Computed values

Calculations on Rb3CeNp2S6 (C2/m) with r²SCAN+rVV10 yield a magnetization M of 0.75 Bohr magnetons per atom.
With r²SCAN, we obtain for La₂IrS₅ (#55) a (ρλ)_max (worst transport axis) of 67.7 ×10⁻¹⁶ Ω m² and a degree of spin polarization of the current of -30 %.
Calculations on FeSO₃ (#148) with r²SCAN+U yield a ΔE to next VB (same spin) of 0.00 eV.
Calculations on Ba2Pt3AuSb4 (P-4m2) with r²SCAN+rVV10 yield an average QTAIM atomic volume of Ba of 25.3 Å^3, an average QTAIM atomic volume of Pt of 25.4 Å^3, an average QTAIM atomic volume of Au of 24.1 Å^3 and an average QTAIM atomic volume of Sb of 23.4 Å^3.